Task: estimate the HSE06 ΔSCF result for a Zr atom (bonded to 5 O at 2.05 to 2.42 Å; 2.4 Å from the defect's centre; 2.0 Å into the amorphous ZrO2 from the interface) at an O vacancy (charge +1; spin moment 1 μB; 3.1 Å into the amorphous ZrO2 from the interface) in a stack of a-ZrO$_2$ on a-Al$_2$O$_3$ (remark: atoms' shifts narrowly missed their lab check; one small model of the interface; the mean of any spin-split line; includes a wider rearrangement of the stack).
Answer: ΔE$_B$(Zr 3d) referenced to the average line position inside the a-ZrO$_2$ layer without the defect -0.76 eV

Q: What does r2SCAN ΔSCF on HSE06 geometries give for a Zr atom (bonded to 7 O at 2.00 to 2.61 Å; 5.8 Å into the amorphous ZrO2 from the interface) in a stack of a-ZrO$_2$ on a-SiO$_2$ (remark: atoms' shifts narrowly missed their lab check; one small model of the interface)?
A: The E$_B$ − ⟨E$_B$⟩ for Zr 3d (average taken inside the amorphous ZrO$_2$) is 0.25 eV.